Simulation summary

Compound, Space group, System, Theory, Remark, Result
hexagonal LaAu2In, "P63/mmc, hexagonal", -, MACE-MPA-0 (machine-learned potential), -, enthalpy of formation -0.72 eV per atom
monoclinic Al3GaO4, "C2, monoclinic", -, PBEsol, -, enthalpy of formation -2.24 eV per atom
orthorhombic ScCu2Si, "Cmcm, orthorhombic", -, PBEsol, -, computed band gap 0.00 eV
monoclinic La2Ni(1 1 0) surface, "C2/m, monoclinic", film 3.5 angstroms in thickness, BLYP, doubtful: it includes the strain energy of another functional's geometry, specific surface energy 0.79 J m⁻²